According to DFT-HSE06, trigonal CsLiTeCl₆(112̄0) in P312 (9.9 Å film) has a theoretical smallest valence-to-conduction band gap at the same k-point of 2.500 eV.
According to LAK, Zr2VCu3 in R-3m (remark: doubtful: it includes the strain energy of another functional's geometry) has a formation energy of -0.04 eV/atom.
At the r2SCAN+D3(BJ) level, monoclinic Sb₂TeSe₄ in C2/m shows a formation energy of -0.13 eV/atom.
According to HLE16, trigonal Th₂N₂S(112̄0) in P3̄m1 (15.9 Å film) has an ionisation energy of 4.88 eV.
At the DFT-r2SCAN level, monoclinic Fe₂Co₅Pd₅ in C2/m shows a magnetic moment per atom of 1.45 μB/atom.
According to PET-OMat-S (machine-learned potential), tetragonal Ru₂NiAl₂(110) in I4mm (4.2 Å film) has a γ_surf of 1.90 J m-2.
At the DFT-HSE06 level, tetragonal SrTe₂(100) in I4/mcm (13.8 Å film) shows a mean NN distance of 2.978 Å, a separation of the film's two opposite outermost atomic planes of 12.68 Å and a shortest interatomic distance of 2.769 Å.
At the DFT-r2SCAN level, rhombohedral Al₂SnI₆ in R3 shows a theoretical E_gap of 2.36 eV.
At the DFT-r2SCAN level, a thin film exposing the (110) face of ScAg₈Zn₂ (about 8 Å thick (on the ordered crystal's own axes)) shows a D(E) averaged from about 0.2 eV below to about 0.2 eV above E_F of 0.423 states/eV per atom.
According to SevenNet-l3i5 (machine-learned potential), tetragonal Nb₆NiCu(100) in I4/mmm (6.9 Å film) has a γ_surf of 1.78 J m-2.
According to AM05, Cr substituting for Ti in TiCu2Al in Fm-3m (1 in 8) has a D(E) averaged from about 0.4 eV below to about 0.4 eV above E_F of 0.476 states/eV per atom, a spin polarization P close to the Fermi level of 15.76 %, a net spin magnetic moment per cell of 3.362 μ_B and a highest spin moment of any atom of 3.130 μ_B.
According to DFT-r2SCAN, tetragonal In₄Sn(100) in P4/nbm (12.9 Å film) has a theoretical E_gap of 0.00 eV.
At the DFT-PBEsol level, orthorhombic NiV₂O₆ in Amm2 shows a theoretical HOMO-LUMO energy gap ΔE_HL of 0.151 eV.
According to DFT-PBEsol, a neutral aluminum antisite on the silver site in trigonal IrAgCu₂Al₄ in P3m1 (32-atom cell) has a D(E) averaged from about 0.4 eV below to about 0.4 eV above E_F of 0.244 states/eV per atom.
At the DFT (LDA) level, D022 VPt₃ in I4/mmm shows a D(E) averaged from about 0.4 eV below to about 0.4 eV above E_F of 0.968 states/eV per atom, a spin polarization P close to the Fermi level of 14.91 % and a highest spin moment of any atom of 0.442 μ_B. As measured, VPt3 (phase not stated) has an ordered moment of 1 μB (for V, 1.7 K, atomically ordered).
According to PET-OMat-S (machine-learned potential), orthorhombic GdRu₂B₂ in Fddd has a V/N of 14.6 Å^3/atom.